## HCHO(ads) → CH$_{2}$(ads) + O(ads) on Mo(110) at a F precoverage of 10.7 nm⁻², surface cell area 1.12 nm²
rev-vdW-DF2 results
remark: this method missed its lab check on clean surfaces' barriers; the layer has a lower arrangement that the search missed; the layer rearranges into a higher form than its reference, and a lower one may exist; any barrier to entering the layer is left out
saddle-point energy with respect to the gaseous reactant: -1.60 eV

## reaction RuCp2* → Ru(Cp)* + (Cp)* on Al-terminated RuAl(100) precovered with 16.1 H per nm², surface cell area 1.61 nm²
r2SCAN+rVV10//rev-vdW-DF2 results
remark: the same calculation in rev-vdW-DF2 missed its lab check on clean surfaces' barriers; any barrier to entering the layer is left out; the saddle is mainly another motion than the bond's breaking
saddle-point energy with respect to the gaseous reactant: -0.01 eV

## reaction SiH3N(CH3)2* → N(CH3)2* + SiH3* on Co/Si-terminated CoSi(100) precovered with 3.2 Me-amd per nm², 1.56 nm² cell, Me-amd: N,N'-dimethylacetamidinate
RPBE//rev-vdW-DF2 results
remark: the layer has a lower arrangement that the search missed; only an estimate, as no saddle converged
saddle-point energy with respect to the gaseous reactant: 2.65 eV

## HCOOH(a) → HCOO(a) + H(a) on Rh(211) precovered with 1.7 hexafluoroacetylacetonato ligands/nm², 1.78 nm² cell, hfac: hexafluoroacetylacetonate
optB88-vdW//rev-vdW-DF2 results
remark: the same calculation in rev-vdW-DF2 missed its lab check on clean surfaces' barriers; the layer has a lower arrangement that the search missed; the search may have missed a lower arrangement of the layer; any barrier to entering the layer is left out
saddle-point energy with respect to the gaseous reactant: -0.62 eV

## the reaction SiH3Cl* → SiH2Cl* + H* on Si-terminated NbSi2(10-12) precovered with 3.9 N(CH3)2 per nm², 1.53 nm² cell
RPBE//rev-vdW-DF2 results
remark: the layer rearranges into a higher form than its reference, and a lower one may exist; any barrier to entering the layer is left out
saddle-point energy with respect to the gaseous reactant: 0.92 eV

## reaction chd* → cyclo[CH2CHCHCHCHCH]* + H* on Ru(0001) precovered with 11.8 H per nm², 1.02 nm² cell, chd: 1,3-cyclohexadiene
RPBE//rev-vdW-DF2 results
remark: any barrier to entering the layer is left out
saddle-point energy with respect to the gaseous reactant: 0.47 eV

## loss of SiH$_{3}$ from adsorbed SiH$_{3}$CH$_{3}$, giving CH$_{3}$* and SiH$_{3}$*, on Si-terminated NiSi$_{2}$(111) already carrying 5.2 CH$_{2}$CHCH$_{2}$ per nm², surface cell area 1.15 nm²
r2SCAN+rVV10//rev-vdW-DF2 results
remark: the same calculation in rev-vdW-DF2 missed its lab check on clean surfaces' barriers; the layer has a lower arrangement that the search missed; the barrier may be too high, as the path starts above the reactants' lowest state; the layer rearranges into a higher form than its reference, and a lower one may exist; the search may have missed a lower arrangement of the layer
saddle-point energy with respect to the gaseous reactant: 2.94 eV

## MoF$_{6}$* dissociation to MoF$_{5}$* + F* on the (110) face of Si-terminated Mo$_{3}$Si carrying 3.0 N(CH$_{3}$)$_{2}$ per nm², surface cell area 1.35 nm²
optB88-vdW//rev-vdW-DF2 results
remark: the same calculation in rev-vdW-DF2 missed its lab check on clean surfaces' barriers; the layer rearranges into a higher form than its reference, and a lower one may exist; any barrier to entering the layer is left out
saddle-point energy with respect to the gaseous reactant: -1.64 eV